According to revPBE, HfSn3O8 (space group P-42m) (remark: doubtful) has a harmonic average of the effective mass of holes over crystal directions of 1.995 mₑ.
According to SevenNet-l3i5+D3(BJ) (machine-learned potential), KBiZr2O6 (space group Amm2, orthorhombic) has a min. optical phonon freq. at Γ (imag. as negative) of -32.92 cm⁻¹.
At the PBE level, a nanosheet of HfMoTe4 (with the lattice vectors of TiMoTe4) (remark: doubtful) shows a DOS within ~0.2 eV of EF of 0.682 states/eV per atom.
According to PBE, Sc2Mo4Al3C3 (space group Cmcm) (+1.6% biaxial strain in the (001) plane, other dimensions held) has a mean nearest-neighbour distance of 2.291 Å, a shortest Al–neighbor distance in the first coordination shell of 2.740 Å and a maximum distance from Al to its first-shell neighbors of 2.842 Å.
At the rev-vdW-DF2 level, Ge2BiInTe5 (space group R3m, rhombohedral) shows a ΔHf of -0.16 eV atom⁻¹.
At the rev-vdW-DF2 level, ordered Hf0.5Zr0.5N (space group P4/mmm, tetragonal) shows a DOS within ~0.2 eV of EF of 0.306 states/eV per atom and an average Fermi velocity of 10.23 10⁵ m/s.
According to PBEsol, SbAlAs2 (space group P3m1, trigonal) has a volume per atom of 26.1 Å³ per atom.
At the HSE06@PBE level, ZrOS (space group P213) shows a calculated VBM–CBM gap of 3.78 eV.